TASK predicts that oxygen vacancy near the a-Al₂O₃/a-InGa₃Zn₂O₈ interface (4.9 Å into the amorphous InGa3Zn2O8 from interface 1, at a site bonded to 1 Ga + 1 In + 1 Zn) (remark: one site in one model; shallow levels aren't counted; a lower structure may be missing) has a stable charge with the Fermi level at the VBM of amorphous InGa3Zn2O8 of 2 e and a stable charge with the Fermi level at the CBM of amorphous InGa3Zn2O8 of 0.00 e.